{"compound": "ZnAl2Te4", "space_group": "I-4", "system": "Zn on Al's site, site 2b at 0 0 0.5", "method": "r²SCAN+rVV10 with HSE06 band edges", "transition level ε(0/-1) measured from the VBM [eV]": 0.09, "transition level ε(0/-1) measured down from the CBM [eV]": 2.35}
{"compound": "monoclinic Gd2MoO6", "method": "r2SCAN", "E above hull [meV atom⁻¹]": 0.0, "cohesive energy [eV per atom]": 6.56, "D_calc [g cm⁻³]": 7.06}
{"compound": "cubic BaZrO3", "space_group": "No. 221", "system": "(210) face, a half-occupied layer of BaO termination above ZrO2, from the bulk band edges", "method": "r2SCAN", "EA [eV]": 1.0}
{"compound": "cubic ordered In0.75Al0.25P", "space_group": "No. 215", "system": "In monovacancy (V_In), in the growth that favours it most", "method": "r²SCAN with HSE06 band edges", "defect formation energy of the +3 charge state for E_F at the valence band edge [eV]": 1.33, "defect formation energy of the +2 charge state for E_F at the valence band edge [eV]": 1.92, "defect formation energy of the +1 charge state for E_F at the valence band edge [eV]": 2.11, "defect formation energy of the 0 charge state for E_F at the valence band edge [eV]": 3.66, "defect formation energy of the -1 charge state for E_F at the valence band edge [eV]": 4.71, "defect formation energy of the -2 charge state for E_F at the valence band edge [eV]": 5.67}